Calculated properties

Crystal	Space group	Case	Method	Result
MnFe4Pt3	Pm, No. 6	under biaxial strain of -1% in the (001) plane	PBEsol	largest Mn–ligand distance in the first coordination shell 2.765 Å; perpendicular strain ε_⊥ along the (001) normal 0.684 %
Li7Mn5O12	P2/m, No. 10	under biaxial strain of -1% in the (100) plane	PBEsol	largest Mn–ligand distance in the first coordination shell 1.963 Å; perpendicular strain ε_⊥ along the (100) normal 0.575 %
Zr8MnNi	C2/m, No. 12	+0.75% uniaxial deformation along [010]	r2SCAN	largest Mn–ligand distance in the first coordination shell 2.839 Å; strain averaged over the two transverse directions -0.232 %
MnFe3Ni8	Fmmm, No. 69	-	PBEsol	largest Mn–ligand distance in the first coordination shell 2.562 Å
CdMnSe2	Cm, No. 8	under biaxial strain of +0.8% in the (001) plane	r2SCAN	largest Mn–ligand distance in the first coordination shell 2.581 Å; perpendicular strain ε_⊥ along the (001) normal -0.630 %
TiMnO4	P21/c, No. 14	under biaxial strain of +1% in the (001) plane	r2SCAN	largest Mn–ligand distance in the first coordination shell 1.930 Å; perpendicular strain ε_⊥ along the (001) normal -0.698 %
Mn5Ni	Amm2	+2% uniaxial strain along [010]	r2SCAN	largest Mn–ligand distance in the first coordination shell 2.498 Å; strain averaged over the two transverse directions -0.655 %
Hf2Ti2Mn3Ir	Pmmm	+1.6% biaxial strain in the (100) plane	PBEsol	largest Mn–ligand distance in the first coordination shell 2.685 Å; perpendicular strain ε_⊥ along the (100) normal -1.136 %
orthorhombic MnAl6	-	-1.6% uniaxial deformation along [010]	r2SCAN	largest Mn–ligand distance in the first coordination shell 2.604 Å; strain averaged over the two transverse directions 0.401 %
Mn3B4	Immm, No. 71	under an applied pressure of 8 GPa	r2SCAN	largest Mn–ligand distance in the first coordination shell 2.338 Å; volume change -3.205 %
MnTaSe3	P21/m, No. 11	under an applied pressure of 2 GPa	rVV10	largest Mn–ligand distance in the first coordination shell 3.016 Å; volume change -4.440 %
Nb4Mn3Fe	Pmmm, No. 47	under biaxial strain of -1.6% in the (010) plane	PBEsol	largest Mn–ligand distance in the first coordination shell 2.638 Å; perpendicular strain ε_⊥ along the (010) normal 1.728 %